Computed values

Formula	Space group	Case	Method	Remark	Conduction-band effective mass [m_e]
AlGaSSeTe	P1	-	PBEsol+SOC	-	0.26
BrCl$_{4}$InK$_{4}$	Cm	under biaxial strain of -2.4% in the (001) plane	GGA-PBEsol	doubtful	0.57
C$_{2}$H$_{10}$N$_{2}$OSe$_{3}$W	P2$_{1}$/c	fixed C$_{2}$H$_{10}$N$_{2}$OS$_{3}$W cell	rSCAN	-	2.68
Cl$_{2}$H$_{5}$N	Imm2	sheared by +5.4% between the [010] and [001] axes	rev-vdW-DF2	-	0.46